DFT results

Q: What does rev-vdW-DF2 give for a bilayer of GaSe-type GaInS2 (S-In-Ga-S from the bottom) on PtSe2 midway between AbC AccA and AbC BaaB stacking (atomic planes listed from the bottom, A/B/C for anions, layers strained to share one in-plane unit cell) (remark: not checked against measurements; sensitive to the choice of valence shells)?
A: The energy relative to AbC AccA stacking is 19.23 meV per unit cell and the vertical separation between the closest atomic planes of neighboring layers is 3.084 Å.